DFT results

| Compound | Space group | Functional | Result |
|---|---|---|---|
| BBaS4Y | No. 12 | SevenNet-0 (machine-learned potential) | G_VRH 14.54 GPa; E_Hill 39.12 GPa; Poisson's ratio (Hill) 0.345; v_L (polycrystal) 4.075 km s⁻¹; transverse wave speed c_T in a polycrystalline solid 1.981 km s⁻¹; θ_D^el 231.7 K |
| strontium gallium sulfide | No. 97 | PET-MAD-S 1.6+D3(BJ) (machine-learned potential) | G_VRH 26.43 GPa; E_Hill 65.54 GPa; elastic modulus C11 66.62 GPa; elastic modulus C12 25.69 GPa; elastic modulus C13 20.73 GPa; elastic modulus C33 120.3 GPa |
| CdHgSeTe3Zn2 | No. 8 | DFT (PBEsol) | G_VRH 17.90 GPa; E_Hill 47.70 GPa; maximum zone-centre vibrational frequency of the computational cell 195.8 cm⁻¹; mixing energy relative to CdHgZn2Te4 and CdHgZn2Se4 in the Cm structure 8.511 meV per atom; Poisson's ratio (Hill) 0.333; v_L (polycrystal) 3.351 km s⁻¹ |
| SnPbSi2CGe3 | Cm | PET-OMAD-S (machine-learned potential) | G_VRH 32.76 GPa; E_Hill 84.94 GPa; maximum zone-centre vibrational frequency of the computational cell 664.6 cm⁻¹; mixing energy relative to Sn2Si2CGe3 and Pb2Si2CGe3 in the Cm structure 10.70 meV per atom; Poisson's ratio (Hill) 0.296; v_L (polycrystal) 4.413 km s⁻¹ |
| MgO4Ru | No. 30 | SevenNet-0 (machine-learned potential) | G_VRH 48.40 GPa; E_Hill 125.8 GPa; Poisson's ratio (Hill) 0.300; v_L (polycrystal) 5.973 km s⁻¹; transverse wave speed c_T in a polycrystalline solid 3.195 km s⁻¹; θ_D^el 476.9 K |
| AgAl4Au4Sr2Zn | No. 12 | PET-OMat-S (machine-learned potential) | G_VRH 28.70 GPa; E_Hill 74.95 GPa; maximum zone-centre vibrational frequency of the computational cell 282.2 cm⁻¹; mixing energy relative to SrAu2AgAl2 and SrAu2ZnAl2 in the P-3m1 structure -3.977 meV per atom; Poisson's ratio (Hill) 0.306; v_L (polycrystal) 3.570 km s⁻¹ |
| Al2Ga4PSb5 | No. 156 | PET-OMat-S (machine-learned potential) | G_VRH 28.85 GPa; E_Hill 72.32 GPa; elastic modulus C11 89.79 GPa; elastic modulus C12 32.36 GPa; elastic modulus C13 22.58 GPa; elastic modulus C33 105.2 GPa |
| AgAs2Ga3S2 | No. 115 | PET-MAD-S 1.6 (machine-learned potential) | G_VRH 27.30 GPa; E_Hill 71.53 GPa; elastic modulus C11 112.1 GPa; elastic modulus C12 25.29 GPa; elastic modulus C13 49.58 GPa; elastic modulus C33 91.46 GPa |
| ScAu4Sn | F-43m | PET-MAD-S 1.6 (machine-learned potential) | G_VRH 14.21 GPa; E_Hill 40.79 GPa; elastic modulus C11 113.9 GPa; elastic modulus C12 99.33 GPa; elastic modulus C44 22.18 GPa; maximum zone-centre vibrational frequency of the computational cell 223.4 cm⁻¹ |
| Br2Cl4MnRb2 | No. 139 | PET-OMat-S (machine-learned potential) | G_VRH 4.98 GPa; E_Hill 12.95 GPa; elastic modulus C11 18.79 GPa; elastic modulus C12 6.17 GPa; elastic modulus C13 7.90 GPa; elastic modulus C33 15.20 GPa |
| CaSnSeO6 | P312 | SevenNet-0 (machine-learned potential) | G_VRH 44.60 GPa; E_Hill 116.0 GPa; elastic modulus C11 217.9 GPa; elastic modulus C12 110.2 GPa; elastic modulus C13 48.47 GPa; elastic modulus C33 106.7 GPa |
| CoGeSi | No. 216 | MACE-MPA-0 (machine-learned potential) | G_VRH 48.76 GPa; E_Hill 132.7 GPa; elastic modulus C11 204.6 GPa; elastic modulus C12 135.3 GPa; elastic modulus C44 61.29 GPa; Poisson's ratio (Hill) 0.360 |
| CuMgSn | No. 216 | PET-OMAD-S (machine-learned potential) | G_VRH 36.53 GPa; E_Hill 92.84 GPa; elastic modulus C11 113.9 GPa; elastic modulus C12 44.28 GPa; elastic modulus C44 37.74 GPa; Poisson's ratio (Hill) 0.271 |
| O6SeSnSr | No. 149 | SevenNet-0+D3(BJ) (machine-learned potential) | G_VRH 42.62 GPa; E_Hill 111.6 GPa; elastic modulus C11 206.4 GPa; elastic modulus C12 106.2 GPa; elastic modulus C13 55.16 GPa; elastic modulus C33 105.6 GPa |
| cadmium monoxide | No. 136 | PET-OMAD-S (machine-learned potential) | G_VRH 15.42 GPa; E_Hill 43.81 GPa; elastic modulus C11 94.98 GPa; elastic modulus C12 75.90 GPa; elastic modulus C13 96.86 GPa; elastic modulus C33 168.2 GPa |
| TiVW | No. 129 | MACE-MPA-0 (machine-learned potential) | G_VRH 44.56 GPa; E_Hill 122.7 GPa; elastic modulus C11 264.2 GPa; elastic modulus C12 104.3 GPa; elastic modulus C13 114.6 GPa; elastic modulus C33 301.3 GPa |
| Br6CaGe2 | No. 166 | rVV10 | G_VRH 9.87 GPa; E_Hill 25.47 GPa; elastic modulus C11 42.99 GPa; elastic modulus C12 14.05 GPa; elastic modulus C13 12.26 GPa |
| BiLiMg | No. 186 | PET-OMAD-S+D3(BJ) (machine-learned potential) | G_VRH 9.88 GPa; E_Hill 27.13 GPa; elastic modulus C11 57.21 GPa; elastic modulus C12 45.43 GPa; elastic modulus C13 21.66 GPa; elastic modulus C33 42.46 GPa |
| Al3InP4 | No. 6 | PET-OMAD-S (machine-learned potential) | G_VRH 37.60 GPa; E_Hill 97.08 GPa; Poisson's ratio (Hill) 0.291; empirically estimated Vickers hardness 5.677 GPa; v_L (polycrystal) 6.444 km s⁻¹; transverse wave speed c_T in a polycrystalline solid 3.498 km s⁻¹ |
| Ag2AlY3 | No. 123 | SevenNet-l3i5 (machine-learned potential) | G_VRH 22.25 GPa; E_Hill 60.19 GPa; elastic modulus C11 82.89 GPa; elastic modulus C12 56.65 GPa; elastic modulus C13 61.67 GPa; elastic modulus C33 87.42 GPa |
| GeO8SnSr4 | No. 12 | DFT (r2SCAN) | G_VRH 76.30 GPa; E_Hill 191.6 GPa; Poisson's ratio (Hill) 0.255; v_L (polycrystal) 6.360 km s⁻¹; transverse wave speed c_T in a polycrystalline solid 3.646 km s⁻¹ |
| Cd4Hg2SSe4Te | No. 8 | PET-OMat-S (machine-learned potential) | G_VRH 14.24 GPa; E_Hill 38.44 GPa; maximum zone-centre vibrational frequency of the computational cell 241.9 cm⁻¹; mixing energy relative to HgCd2SSe2 and HgCd2TeSe2 in the P3m1 structure 0.758 meV per atom; Poisson's ratio (Hill) 0.349; v_L (polycrystal) 3.200 km s⁻¹ |
| Ba2F6Zn | No. 164 | SevenNet-0+D3(BJ) (machine-learned potential) | G_VRH 30.17 GPa; E_Hill 79.51 GPa; elastic modulus C11 107.8 GPa; elastic modulus C12 49.40 GPa; elastic modulus C13 58.13 GPa; elastic modulus C33 108.5 GPa |
| Zr7NbPd2 | Amm2 | PET-MAD-S 1.6 (machine-learned potential) | G_VRH 33.53 GPa; E_Hill 89.83 GPa; maximum zone-centre vibrational frequency of the computational cell 201.7 cm⁻¹; Poisson's ratio (Hill) 0.340; v_L (polycrystal) 4.263 km s⁻¹; transverse wave speed c_T in a polycrystalline solid 2.101 km s⁻¹ |
| F6K2MnV | No. 225 | DFT (PBEsol) | G_VRH 27.49 GPa; E_Hill 73.43 GPa; elastic modulus C11 136.7 GPa; elastic modulus C12 43.24 GPa; elastic modulus C44 19.00 GPa; largest local magnetic moment (spin contribution) 4.354 μB |
| CTi2Zr | No. 194 | PET-OMAD-S (machine-learned potential) | G_VRH 49.83 GPa; E_Hill 130.7 GPa; elastic modulus C11 232.5 GPa; elastic modulus C12 92.50 GPa; elastic modulus C13 59.44 GPa; elastic modulus C33 170.8 GPa |
| GeN2OSi | No. 9 | PET-OMAD-S (machine-learned potential) | G_VRH 82.28 GPa; E_Hill 201.6 GPa; Poisson's ratio (Hill) 0.225; v_L (polycrystal) 7.886 km s⁻¹; transverse wave speed c_T in a polycrystalline solid 4.697 km s⁻¹; θ_D^el 660.3 K |
| ZnLaPt | P4/nmm | MACE-MPA-0 (machine-learned potential) | G_VRH 18.41 GPa; E_Hill 51.04 GPa; elastic modulus C11 96.70 GPa; elastic modulus C12 61.38 GPa; elastic modulus C13 66.67 GPa; elastic modulus C33 91.20 GPa |
| Ag2Cu3In | No. 189 | PET-MAD-S 1.6 (machine-learned potential) | G_VRH 31.89 GPa; E_Hill 86.81 GPa; elastic modulus C11 140.6 GPa; elastic modulus C12 94.70 GPa; elastic modulus C13 72.71 GPa; elastic modulus C33 177.1 GPa |
| AsGe3P3Sb2Zn3 | No. 8 | MACE-MPA-0 (machine-learned potential) | G_VRH 23.77 GPa; E_Hill 61.88 GPa; maximum zone-centre vibrational frequency of the computational cell 337.3 cm⁻¹; mixing energy relative to ZnGePAs and ZnGePSb in the R3m structure -0.947 meV per atom; Poisson's ratio (Hill) 0.302; v_L (polycrystal) 4.190 km s⁻¹ |
| Al3GaN3P | No. 38 | PET-OMat-S (machine-learned potential) | G_VRH 77.32 GPa; E_Hill 195.6 GPa; Poisson's ratio (Hill) 0.265; empirically estimated Vickers hardness 11.68 GPa; v_L (polycrystal) 8.229 km s⁻¹; transverse wave speed c_T in a polycrystalline solid 4.656 km s⁻¹ |
| O7Sb2Zn2 | No. 12 | SevenNet-0 (machine-learned potential) | G_VRH 19.84 GPa; E_Hill 53.61 GPa; Poisson's ratio (Hill) 0.351; v_L (polycrystal) 4.209 km s⁻¹; transverse wave speed c_T in a polycrystalline solid 2.018 km s⁻¹; θ_D^el 273.5 K |